Simulation summary

Calculations on one impact of a neutral 50 eV Ar atom on bare Cu(111) (incident at 30° from the normal, on a line that passes 0.44 Å from Cu at the top and 1.77 Å from Cu at the top, slab at 0 K, depths below the host's highest atom, negative above it) with r2SCAN molecular dynamics (remark: one trajectory, not a mean) yield an E<sub>k</sub>(slab) after 23.6 fs of 13.50 eV, an E<sub>k</sub>(slab) after 32.6 fs of 29.33 eV, an E<sub>k</sub>(slab) after 48.4 fs of 26.07 eV, an E<sub>k</sub>(slab) after 64.5 fs of 19.72 eV, an E<sub>k</sub>(slab) after 72.5 fs of 20.13 eV and an E<sub>k</sub>(slab) after 88.5 fs of 17.15 eV.
With r2SCAN molecular dynamics, we obtain for one impact of a neutral 25 eV Ar atom on clean TiN(100) surface (incident along the normal, on a line that passes 0.63 Å from N at the top and 1.49 Å from Ti 0.2 Å below the top, slab at 0 K, depths below the host's highest atom, negative above it) (remark: one trajectory, not a mean) an E<sub>k</sub>(slab) after 1.2 fs of 0.00 eV, an E<sub>k</sub>(slab) after 7.1 fs of 0.00 eV, an E<sub>k</sub>(slab) after 13 fs of 0.00 eV, an E<sub>k</sub>(slab) after 19.1 fs of 0.20 eV, an E<sub>k</sub>(slab) after 26 fs of 3.05 eV and an E<sub>k</sub>(slab) after 32.6 fs of 5.83 eV.
Calculations on one impact of a neutral 50 eV Ar atom on W(110) without adsorbates (incident at 55° from the normal, on a line that passes 1.26 Å from W at the top and 1.01 Å from W at the top, slab at 0 K, depths below the host's highest atom, negative above it) with r2SCAN molecular dynamics (remark: one trajectory, not a mean) yield an E<sub>k</sub>(slab) after 0.8 fs of 0.00 eV, an E<sub>k</sub>(slab) after 5 fs of 0.00 eV, an E<sub>k</sub>(slab) after 9.2 fs of 0.00 eV, an E<sub>k</sub>(slab) after 13.4 fs of 0.00 eV, an E<sub>k</sub>(slab) after 17.6 fs of 0.00 eV and an E<sub>k</sub>(slab) after 21.8 fs of 0.00 eV.
With r2SCAN molecular dynamics, we obtain for one impact of a neutral 35 eV Ar atom on clean MgO(100) surface (incident along the normal, aimed at a point 0.1 Å from the highest atom, which is O, on a line that passes 0.09 Å from O at the top and 0.10 Å from Mg 2.1 Å below the top, slab at 0 K, depths below the host's highest atom, negative above it) (remark: the total energy wasn't well conserved; one trajectory, not a mean) an E<sub>k</sub>(slab) after 48.2 fs of 15.34 eV, an E<sub>k</sub>(slab) after 78.8 fs of 12.31 eV, an E<sub>k</sub>(slab) after 99.1 fs of 12.18 eV, an E<sub>k</sub>(slab) after 116.6 fs of 14.58 eV, an E<sub>k</sub>(slab) after 142.9 fs of 14.24 eV and an E<sub>k</sub>(slab) after 155.7 fs of 10.75 eV.
Calculations on one impact of a neutral 50 eV Ar atom on Si(100)-(2×1), with one Br on each dimer atom (incident along the normal, aimed at a point 0.1 Å from the highest Si atom, on a line that passes 0.77 Å from Br 2.1 Å above the top and 0.10 Å from Si at the top, slab at 0 K, depths below the host's highest atom, negative above it) with r2SCAN molecular dynamics (remark: one trajectory, not a mean) yield an E<sub>k</sub>(slab) after 0.8 fs of 0.00 eV, an E<sub>k</sub>(slab) after 5 fs of 0.00 eV, an E<sub>k</sub>(slab) after 9.2 fs of 0.00 eV, an E<sub>k</sub>(slab) after 13.5 fs of 0.07 eV, an E<sub>k</sub>(slab) after 18.2 fs of 2.14 eV and an E<sub>k</sub>(slab) after 20.7 fs of 7.44 eV.
Calculations on one impact of a neutral 25 eV Ar atom on amorphous SiO<sub>2</sub> surface with a free OH density of 1.4 nm⁻² (incident along the normal, aimed at a point 0.1 Å from the highest Si atom, on a line that passes 1.28 Å from O at the top and 1.96 Å from H 0.1 Å above the top, slab at 0 K, depths below the host's highest atom, negative above it) with r2SCAN molecular dynamics (remark: the total energy wasn't well conserved; one trajectory, not a mean; a learned potential made the glass) yield an E<sub>k</sub>(slab) after 502 fs of 4.98 eV.